Relaxed structures from a DFT study of these cases:
- an O vacancy with added NH near the interface of HfO2 on Si(001)
- an O vacancy near the interface of HfO2 on Si(001)

They can include metastable forms and reference structures, such as a clean host or a free molecule. Learned potentials proposed many of the starting structures, and made any amorphous part.

A periodic cell (H5Hf39NO89Si104, charge -1, net moment 1 μB), relaxed in HSE06:
238
Lattice="10.8885 0 0 0 10.8885 0 -0.3885 -0.5417 31.6355" pbc="T T T"
O 1.426 9.411 0.179
O 6.603 9.687 0.178
O 1.23 4.181 0.351
Si 7.686 8.449 0.441
Si 0.213 10.492 0.396
Si 2.429 3.088 0.592
Si 5.526 10.857 0.598
Si 5.895 4.987 0.74
Si 0.014 5.228 0.669
Si 2.487 8.291 0.722
Si 7.531 3.221 0.824
Si 1.254 1.339 1.71
Si 9.406 9.502 1.737
Si 4.035 4.124 1.946
Si 6.735 6.83 1.913
Si 4.003 9.59 1.919
Si 6.662 1.427 2.023
Si 9.362 4.091 1.996
Si 1.204 6.801 1.967
Si 8.122 0.011 3.19
Si 2.589 0.061 3.21
Si 10.774 2.642 3.187
Si 10.699 8.184 3.234
Si 2.642 5.481 3.273
Si 8.086 5.529 3.336
Si 5.33 8.171 3.25
Si 5.268 2.728 3.365
Si 1.248 4.06 4.546
Si 9.428 1.347 4.606
Si 6.674 4.131 4.631
Si 3.957 6.848 4.637
Si 6.722 9.55 4.556
Si 1.208 9.564 4.556
Si 3.909 1.363 4.664
Si 9.429 6.854 4.683
Si 5.333 -0.006 5.934
Si 8.046 2.729 5.939
Si 10.801 5.435 5.941
Si 2.564 8.203 5.942
Si 10.76 0 5.972
Si 2.564 2.743 5.984
Si 5.307 5.475 5.99
Si 8.033 8.211 5.977
Si 1.209 1.377 7.323
Si 6.674 1.369 7.306
Si 3.939 4.101 7.336
Si 9.411 4.093 7.286
Si 1.239 6.811 7.319
Si 6.674 6.846 7.32
Si 3.952 9.539 7.289
Si 9.39 9.548 7.343
Si 2.593 0.015 8.636
Si 8.05 5.465 8.628
Si 8.017 0.014 8.694
Si 5.307 2.723 8.672
Si 10.741 2.74 8.67
Si 2.586 5.458 8.703
Si 5.288 8.18 8.667
Si 10.744 8.162 8.676
Si 3.918 1.361 10.022
Si 9.381 1.393 10.028
Si 1.209 4.081 10.047
Si 6.686 4.122 9.979
Si 3.96 6.818 10.047
Si 9.384 6.793 10.034
Si 1.24 9.542 9.988
Si 6.626 9.537 10.038
Si -0.108 0.028 11.337
Si 5.247 0.003 11.403
Si 2.568 2.709 11.407
Si 8.026 2.787 11.359
Si 5.325 5.429 11.38
Si 10.747 5.441 11.415
Si 7.963 8.123 11.367
Si 2.582 8.193 11.369
Si 6.577 1.481 12.645
Si 9.374 9.529 12.575
Si 3.963 4.064 12.727
Si 1.266 6.807 12.718
Si 1.214 1.349 12.792
Si 9.383 4.091 12.789
Si 6.639 6.763 12.801
Si 3.891 9.523 12.794
Si 8.003 0.086 13.802
Si 10.702 8.178 13.95
Si 2.682 5.46 14.097
Si 5.214 8.102 14.144
Si 2.552 0.001 14.21
Si 5.25 2.721 14.187
Si -0.111 2.751 14.161
Si 7.994 5.387 14.194
Si 6.659 9.645 15.103
Si 9.257 1.348 15.296
Si 9.456 6.798 15.371
Si 1.129 9.434 15.419
Si 1.332 4.13 15.463
Si 3.903 1.348 15.619
Si 6.596 4.072 15.61
Si 3.961 6.728 15.665
Si 8.081 8.382 16.418
Si 10.318 10.594 16.541
Si 1.997 7.631 16.635
Si 0.333 5.89 16.678
Si 5.538 0.016 16.752
Si 7.687 2.327 16.766
Si 2.902 3.095 17
Si 5.172 5.194 17.203
O 9.162 9.49 17.154
O 6.631 1.147 17.261
O 6.92 7.735 17.277
N 4.097 4.013 17.748
O 5.067 9.896 17.938
O 10.574 0.386 18
H 8.387 2.841 17.963
H 2.15 8.063 18.038
H 2.749 0.282 18.15
O -0.053 5.404 18.154
O 2.125 2.588 18.32
O 5.87 5.832 18.54
Hf 5.958 8.057 19.056
Hf 9.236 10.191 19.322
Hf 1.066 1.248 19.389
O 7.75 8.926 19.392
O 3.871 7.905 19.528
Hf 3.556 10.053 19.589
O 1.49 10.075 19.659
O 8.05 0.842 19.828
O 10.583 2.736 19.75
Hf 10.122 4.764 19.903
O 8.603 6.111 19.866
O 4.264 1.117 19.982
O 5.956 3.023 20.017
Hf 3.899 3.245 19.992
O 10.095 8.677 20.304
Hf 6.826 4.965 20.411
O 8.49 3.73 20.55
O 2.436 4.581 20.475
O 5.455 9.761 20.529
Hf 6.2 0.953 20.711
O 10.444 0.322 20.782
O 6.51 7.158 20.766
O 2.029 1.932 21.029
O 4.786 5.077 20.965
Hf 3.304 6.601 21.079
Hf 8.405 7.794 21.179
Hf 9.225 1.978 21.295
O 0.28 5.186 21.523
Hf 0.812 9.483 21.5
O 1.474 7.56 21.592
O 2.902 10.107 21.602
O 7.62 9.807 21.868
O 7.335 1.921 22.117
O 3.963 2.921 22.171
Hf 1.659 3.739 22.234
O 4.374 7.664 22.272
O 6.854 4.933 22.45
O 9.087 6.262 22.442
O -0.251 2.751 22.544
O 5.273 0.495 22.593
Hf 3.243 0.91 22.62
Hf 5.688 9.069 22.641
O 10.08 8.614 22.822
O 3.016 5.412 22.907
Hf 0.11 6.667 22.985
Hf 4.98 4.478 23.149
O 7.371 7.913 23.274
O 0.927 10.487 23.34
O 9.145 0.728 23.446
O 2.004 2.164 23.633
Hf 8.576 9.693 23.701
Hf 6.817 1.467 24.02
O 0.837 4.97 24.041
Hf 7.771 5.958 24.008
Hf 0.175 1.411 24.062
O 6.003 3.209 24.29
O 1.588 7.652 24.34
O 3.28 -0.278 24.405
O 6.62 10.335 24.394
O 5.665 5.939 24.497
O 4.952 8.538 24.689
O 9.894 6.583 24.843
Hf 2.588 5.915 24.902
O 3.631 4.156 25.064
O 8.503 4.362 25.204
Hf 1.625 9.548 25.161
O 0.193 2.79 25.522
O 5.115 1.334 25.561
Hf 10.468 4.734 25.744
O 8.798 9.55 25.698
O 0.743 0.369 25.803
O 7.944 1.468 25.779
Hf 4.797 10.252 25.757
O 7.596 6.961 25.869
Hf 5.615 7.22 26.056
Hf 4.312 2.929 26.409
O 1.374 5.544 26.508
O 3.609 6.751 26.476
Hf 9.372 7.715 26.543
O 0.297 8.681 26.697
O 3.075 9.401 26.665
Hf 7.749 3.251 26.838
O 5.879 4.119 26.886
O 6.177 9.165 27.007
Hf 7.979 -0.148 27.277
Hf 0.443 1.774 27.337
O 9.735 3.334 27.35
O 2.45 2.641 27.354
O 9.885 5.941 27.508
O 4.442 0.313 27.911
O 9.803 0.424 27.853
O 7.113 1.694 28.049
Hf 2.229 6.541 28.056
O 5.996 6.713 28.123
O 8.867 8.83 28.208
O 1.41 0.141 28.532
Hf 3.068 9.837 28.59
O 7.779 4.327 28.72
O 3.606 5.237 28.707
Hf -0.112 9.654 28.656
O 4.68 2.919 28.774
Hf 5.786 4.846 28.862
O 1.638 8.352 28.911
Hf 10.028 4.565 29.013
O 6.937 -0.468 29.127
O 0.474 2.904 29.099
Hf 6.385 8.471 29.122
Hf 2.445 3.552 29.173
O 1.141 5.279 29.183
Hf 5.603 1.122 29.251
O 4.46 8.673 29.413
O 7.461 7.443 30.542
O 10.232 10.181 30.518
O 2.738 2.41 30.779
O 5.41 4.825 30.811
O 4.735 0.26 30.897
O 9.779 5.078 30.93
H 7.398 2.29 31.016
H 2.752 7.059 31.215

A periodic cell (H4Hf39O90Si104), relaxed in r2SCAN:
237
Lattice="10.8885 0 0 0 10.8885 0 -0.3885 -0.5417 31.6355" pbc="T T T"
O 1.311 9.345 0.169
O 1.172 4.139 0.285
Si 7.633 8.378 0.412
Si 0.146 10.481 0.407
Si 5.348 10.698 0.438
Si 2.388 3.07 0.558
Si 7.423 3.177 0.748
Si 5.81 4.973 0.743
Si 10.851 5.186 0.654
Si 2.374 8.215 0.697
Si 1.214 1.314 1.688
Si 9.312 9.486 1.709
Si 6.512 1.335 1.85
Si 9.281 4.03 1.929
Si 3.951 4.111 1.941
Si 6.674 6.796 1.914
Si 3.907 9.5 1.887
Si 1.115 6.747 1.974
Si 7.992 -0.014 3.12
Si 10.701 2.607 3.148
Si 2.529 0.017 3.183
Si 5.258 8.127 3.239
Si 10.608 8.155 3.209
Si 5.195 2.66 3.29
Si 2.56 5.448 3.28
Si 8.03 5.471 3.305
Si 9.328 1.314 4.548
Si 1.158 4.024 4.532
Si 1.132 9.529 4.528
Si 6.638 9.524 4.533
Si 3.847 1.322 4.633
Si 6.601 4.068 4.581
Si 3.882 6.813 4.631
Si 9.356 6.813 4.661
Si 5.263 -0.034 5.926
Si 10.671 -0.028 5.927
Si 7.977 2.697 5.914
Si 10.729 5.409 5.934
Si 2.491 8.178 5.93
Si 7.957 8.178 5.949
Si 2.49 2.704 5.95
Si 5.239 5.423 5.956
Si 1.132 1.344 7.292
Si 6.607 1.343 7.294
Si 3.858 4.067 7.309
Si 9.335 4.066 7.272
Si 1.168 6.787 7.312
Si 6.599 6.809 7.292
Si 3.879 9.512 7.282
Si 9.317 9.519 7.316
Si 2.518 -0.008 8.624
Si 5.225 2.698 8.649
Si 10.68 2.716 8.648
Si 7.975 5.443 8.614
Si 7.956 -0.013 8.679
Si 2.522 5.436 8.69
Si 5.222 8.147 8.652
Si 10.673 8.148 8.661
Si 3.85 1.335 10.016
Si 9.326 1.372 10.012
Si 1.144 4.062 10.036
Si 6.592 4.105 9.956
Si 3.894 6.795 10.046
Si 9.31 6.782 10.019
Si 1.171 9.523 9.987
Si 6.564 9.509 10.027
Si 10.723 0.018 11.34
Si 7.94 2.767 11.306
Si 5.19 -0.021 11.394
Si 2.508 2.695 11.398
Si 5.259 5.414 11.387
Si 10.676 5.434 11.389
Si 7.904 8.111 11.37
Si 2.522 8.179 11.366
Si 6.552 1.444 12.635
Si 9.317 9.524 12.589
Si 3.902 4.039 12.741
Si 9.256 4.102 12.724
Si 1.198 6.793 12.712
Si 1.152 1.357 12.798
Si 6.564 6.762 12.814
Si 3.836 9.509 12.805
Si 7.955 0.065 13.832
Si 10.662 8.182 13.948
Si 10.621 2.765 14.067
Si 2.594 5.43 14.084
Si 2.51 0.007 14.214
Si 5.258 2.714 14.153
Si 7.945 5.409 14.196
Si 5.157 8.097 14.172
Si 6.633 9.616 15.165
Si 9.218 1.348 15.319
Si 1.027 4.239 15.364
Si 9.387 6.848 15.389
Si 1.1 9.435 15.426
Si 4.013 1.264 15.581
Si 6.584 4.051 15.618
Si 3.865 6.708 15.668
Si 8.072 8.408 16.444
O 1.708 3.28 16.523
Si 10.339 -0.255 16.565
Si 0.214 5.971 16.706
Si 1.936 7.642 16.682
Si 5.585 -0.018 16.811
Si 7.679 2.33 16.809
Si 3.107 2.759 17.122
Si 5.141 5.208 17.138
O 9.16 9.541 17.206
O 6.642 1.145 17.351
O 6.989 7.689 17.376
O 4.092 3.984 17.633
O -0.207 0.396 18.043
H 8.388 2.881 17.991
H 2.13 8.078 18.084
O 5.077 9.933 18.072
O -0.056 5.423 18.203
O 2.732 2.101 18.563
O 5.735 5.784 18.551
Hf 5.972 7.999 19.082
Hf 9.266 10.219 19.316
Hf 1.041 1.386 19.524
O 7.728 9 19.466
O 3.901 7.873 19.622
O 1.717 10.247 19.68
O -0.236 2.844 19.779
Hf 3.676 9.979 19.838
O 8.141 0.884 19.911
O 8.615 6.139 19.877
O 6.023 3.03 19.996
Hf 10.159 4.85 19.981
O 4.396 0.968 20.255
Hf 4.03 3.104 20.271
O 10.122 8.73 20.333
O 2.539 4.5 20.515
Hf 6.855 4.918 20.466
O 8.563 3.762 20.689
O 5.5 9.6 20.716
O 10.521 0.379 20.789
O 6.543 7.086 20.762
Hf 6.352 0.697 20.895
O 2.089 1.932 21.148
O 4.858 5.038 21.104
Hf 3.359 6.571 21.162
Hf 8.398 7.808 21.178
Hf 9.241 1.996 21.422
O 0.406 5.283 21.546
Hf 0.857 9.556 21.513
O 1.569 7.652 21.623
O 7.588 9.967 21.951
O 7.341 1.898 22.235
O 4.113 2.844 22.301
Hf 1.706 3.781 22.309
O 9.179 6.337 22.436
O 4.43 7.61 22.383
O 6.946 4.904 22.524
O -0.186 2.817 22.581
O 5.286 0.384 22.744
Hf 3.244 0.814 22.721
Hf 5.689 9.056 22.84
O 10.217 8.732 22.912
O 3.066 5.399 22.965
Hf 0.197 6.748 23.028
O 1.208 -0.252 23.212
O 7.454 7.956 23.242
Hf 5.055 4.503 23.258
O 9.32 0.721 23.39
O 2.103 2.229 23.705
Hf 8.644 9.749 23.753
Hf 7.875 5.992 24.036
Hf 0.29 1.45 24.091
Hf 6.759 1.46 24.139
O 0.891 5.017 24.079
O 1.671 7.697 24.373
O 3.368 -0.355 24.468
O 6.037 3.24 24.477
O 5.776 5.968 24.541
O 6.709 10.322 24.55
O 5.004 8.53 24.812
O 9.971 6.629 24.861
Hf 2.646 5.962 24.979
O 3.7 4.22 25.118
O 8.576 4.406 25.228
Hf 1.719 9.535 25.293
O 5.11 1.311 25.606
O 0.284 2.825 25.552
O 8.926 9.596 25.731
O 0.781 0.36 25.791
O 8.023 1.492 25.764
Hf 10.547 4.77 25.784
O 7.69 7.038 25.856
Hf 4.828 10.238 25.926
Hf 5.714 7.201 26.148
Hf 4.404 2.974 26.437
O 3.685 6.803 26.521
O 1.437 5.625 26.572
Hf 9.456 7.746 26.593
Hf 7.814 3.266 26.842
O 0.398 8.669 26.765
O 3.09 9.461 26.814
O 5.957 4.179 26.928
O 6.263 9.156 27.094
Hf 8.04 -0.168 27.316
Hf 0.506 1.795 27.37
O 2.536 2.669 27.364
O 9.791 3.349 27.361
O 9.917 5.958 27.527
O 9.851 0.467 27.866
O 4.532 0.292 27.96
O 7.109 1.668 28.006
Hf 2.356 6.645 28.147
O 6.16 6.7 28.157
O 8.935 8.872 28.235
O 1.463 0.198 28.564
O 3.697 5.262 28.7
Hf -0.04 9.698 28.714
O 4.761 2.924 28.801
O 7.852 4.283 28.76
Hf 3.154 9.912 28.841
Hf 5.887 4.857 28.914
Hf 10.103 4.591 29.03
O 1.671 8.445 29.037
O 0.548 2.947 29.097
O 6.976 -0.464 29.218
Hf 2.523 3.6 29.175
O 1.22 5.341 29.206
Hf 6.387 8.461 29.207
Hf 5.673 1.14 29.293
O 4.404 8.414 29.265
O 7.508 7.35 30.528
O 10.21 10.249 30.524
O 4.425 -0.054 30.651
O 2.775 2.418 30.769
O 5.362 4.865 30.823
H 7.242 2.301 30.9
O 9.765 5.112 30.915
H 2.643 6.99 31.184
O 6.082 9.01 31.602
